Computed values

r2SCAN shifted to the HSE06 gap gives Na2BiAcF8 (Pmmm) a refractive index for 589 nm light polarised parallel to the a-axis of 1.59, a RI at 589 nm (along b) of 1.57 and an index of refraction for c-polarized light (589 nm) of 1.59.

r2SCAN shifted to the HSE06 gap gives Na5Sm4Si4O16F (I-4) a n⊥c (λ = 589 nm) of 1.73 and an index of refraction for c-polarized light (589 nm) of 1.72.

r2SCAN shifted to the HSE06 gap predicts that Sc4O4S3 (Amm2) has a refractive index for 589 nm light polarised parallel to the a-axis of 3.21, a RI at 589 nm (along b) of 2.55 and an index of refraction for c-polarized light (589 nm) of 2.38.

r2SCAN+rVV10 shifted to the HSE06 gap gives Rb2PtTeS (Imm2) a refractive index for 589 nm light polarised parallel to the a-axis of 3.07, a RI at 589 nm (along b) of 2.12 and an index of refraction for c-polarized light (589 nm) of 2.59.

r2SCAN shifted to the HSE06 gap predicts that CsTh2(PO4)3 (C2/c) has a n(589 nm) at 29° from c of 1.73, a RI at 589 nm (along b) of 1.76 and a refractive index at 589 nm in a direction 42° from the a axis of 1.77.

r2SCAN shifted to the HSE06 gap gives Ba2PuSbO6 (I4/m) a n⊥c (λ = 589 nm) of 2.06 and an index of refraction for c-polarized light (589 nm) of 2.19.

r2SCAN+rVV10 shifted to the HSE06 gap predicts that C6H9N3O5 (P-1) has a refractive index at 589 nm in a direction 4° from the a axis of 1.47, an index of refraction at 589 nm along a principal axis tilted 34° from b of 1.77 and a n(589 nm) at 50° from c of 1.90.

r2SCAN+rVV10 shifted to the HSE06 gap gives GdI3·9H2O (Pmmn) a refractive index for 589 nm light polarised parallel to the a-axis of 1.65, a RI at 589 nm (along b) of 1.68 and an index of refraction for c-polarized light (589 nm) of 1.67.